Calculated properties

Ag2CuF4 [Cmmm] by r²SCAN shifted to the HSE06 gap → n∞ 1.62, ε∞ 2.63, RI at 589 nm 1.65, static electronic birefringence 0.039, double refraction for 589 nm light 0.041, reciprocal dispersive power 27
PdCl5 [P-1, No. 2] by HSE06 → computed smallest direct gap 1.75 eV
BaAgRu2O8 [C2/m] by HSE06 → computed band-gap energy 0.00 eV
Ti2NpO6 [C2/m, No. 12] by r²SCAN+U → energy above the convex hull 0.0 meV atom⁻¹, ρ 6.35 g/cm3
CuAl3 [Pnma] by r²SCAN → bulk resistivity times mean free path along the axis where the product is largest 16.9 ×10⁻¹⁶ Ω m²
Pt7Ba2O18 [P-1, No. 2] by r²SCAN → main component Vzz of the EFG tensor at Ba 3.99 ×10²¹ V/m², barium electric field gradient (EFG) asymmetry parameter 0.56, Ba quadrupolar coupling magnitude 22.8 MHz, highest ν_NQR(Ba) 12.0 MHz
CeCsP2S6 [P2_1/c, No. 14] by r²SCAN+rVV10 → mean Bader effective charge QB of Cs 0.83 e, mean Bader effective charge QB of Ce 1.94 e, mean Bader effective charge QB of P 1.39 e, mean Bader effective charge QB of S -0.93 e
Pd3Cu12Au [P4/mmm] by r²SCAN → L* (CIELAB colour) 84, CIELAB a* 2, yellowness (b*) 7, C* (CIELAB color) 7
Ac2CsF7 [Cmmm, No. 65] by r²SCAN → average Bader volume of Cs 39.3 Å3, average Bader volume of Ac 22.1 Å3, average Bader volume of F 18.7 Å3
Be2MnCl6 [C2/c] by r²SCAN+U shifted to the HSE06 gap → n∞ 1.68, ε∞ 2.84, RI at 589 nm 1.70, static electronic birefringence 0.010, double refraction for 589 nm light 0.011, reciprocal dispersive power 49
AgRbO2 [Cmcm, No. 63] by r²SCAN → electron DOS effective mass 3.3 m0, effective conduction band density of states (300 K) 1.5e+20 cm⁻³, CB1–CB2 separation 0.00 eV, hole effective mass mh* 3.1 m0, density-of-states mass md* for holes 9.9 m0, hole effective density of states (Nv) at 300 K 7.8e+20 cm⁻³
plutonium(IV) bromide [C2/m, No. 12] by r²SCAN+rVV10 → energy above the convex hull 28 meV atom⁻¹, atomization energy per atom 3.48 eV atom⁻¹, ρ 5.68 g/cm3, ΔEf with SOC -1.568 eV atom⁻¹
PdLi3 [Fm-3m, No. 225] by r²SCAN → shear elastic modulus 14.0 GPa, Young's modulus 37.5 GPa, Poisson coefficient 0.33, ρ 3.65 g/cm3, bulk modulus B 37.9 GPa, AU 6.8
NbP [I41md] by r²SCAN → reflectance at 450 nm 46 %, reflectance at 550 nm 50 %, reflectance at 633 nm 51 %, reflectance at 650 nm 51 %
Tl2TiBrCl5 [I4mm] by r²SCAN+rVV10 → ΔHf -1.60 eV atom⁻¹
C15H11CrNO3 [P-1, No. 2] by r²SCAN+rVV10 → energy above the convex hull 268 meV atom⁻¹, atomization energy per atom 5.30 eV atom⁻¹, ρ 1.64 g/cm3
Cs2Te3 [Cmc2_1, No. 36] by r²SCAN+rVV10 → mean Bader effective charge QB of Cs 0.76 e, mean Bader effective charge QB of Te -0.50 e
Tl2GeIBrCl2 [I4mm, No. 107] by r²SCAN+rVV10 → conduction-band effective mass 0.32 m0
LaCuPI [R-3m] by r²SCAN+rVV10 → me* (∥ ab) 0.69 m0, electron effective mass along c 1.4 m0
Li3LaI6 [C2] by r²SCAN shifted to the HSE06 gap+SOC → refractive index along c* at a wavelength of 589 nm 2.08, refractive index at 589 nm for light polarized along a 2.10, RI at 589 nm (along b) 2.11
Rh2NiCr [P4/mmm, No. 123] by r²SCAN → main component Vzz of the EFG tensor at Cr -1.52 ×10²¹ V/m², chromium electric field gradient (EFG) asymmetry parameter 0.00, Cr quadrupolar coupling magnitude 5.50 MHz, highest ν_NQR(Cr) 2.75 MHz, main component Vzz of the EFG tensor at Ni -1.89 ×10²¹ V/m², nickel electric field gradient (EFG) asymmetry parameter 0.00
GeNbS2 [P6_3/mmc, No. 194] by r²SCAN → L* (CIELAB colour) 71, CIELAB a* 3, yellowness (b*) 1, C* (CIELAB color) 3
Sc6Ag5Sn [Immm] by r²SCAN → main component Vzz of the EFG tensor at Sn -1.56 ×10²¹ V/m², tin electric field gradient (EFG) asymmetry parameter 0.81
MnNb2B2 [P4/mbm, No. 127] by r²SCAN → mean atomic volume 11.5 Å³/atom
MgSc3N [Cm, No. 8] by r²SCAN → DOS at the Fermi level 0.67 per eV per atom
CuPd3As [P2_1/m, No. 11] by r²SCAN → bulk resistivity times mean free path along the axis where the product is largest 23.4 ×10⁻¹⁶ Ω m²
Ti8Al4C3O [P-3m1] by r²SCAN → titanium 3d density of states at the Fermi energy per eV per titanium atom 0.57, aluminum 3p density of states at the Fermi energy per eV per aluminum atom 0.12, carbon 2p density of states at the Fermi energy per eV per carbon atom 0.025, oxygen 2p density of states at the Fermi energy per eV per oxygen atom 0.10
MnCs4Cl6 [Cc, No. 9] by r²SCAN+U+rVV10 → Mn–Cl nearest-neighbor distance 2.34 angstrom, Cs–Cl nearest-neighbor distance 3.35 angstrom
ZrTiGe2Sb2 [P4mm] by r²SCAN → ΔHf -0.54 eV atom⁻¹
Cr2Se3S [P3m1, No. 156] by r²SCAN+rVV10 → shear elastic modulus 20.8 GPa, Young's modulus 53.0 GPa, Poisson coefficient 0.27, ρ 5.30 g/cm3, bulk modulus B 30.3 GPa, AU 5.3
AmCs4O6 [R-3c, No. 167] by r²SCAN → absolute value of the spin moment μS at the Am site (SOC included) 1.21 μ_B, net μ_spin (SOC) 0.99 μB per formula unit
Ca2Zn6Sn3 [P-62m] by r²SCAN → shear elastic modulus 24.8 GPa, Young's modulus 64.4 GPa, Poisson coefficient 0.30, ρ 5.78 g/cm3, bulk modulus B 52.9 GPa, AU 1.3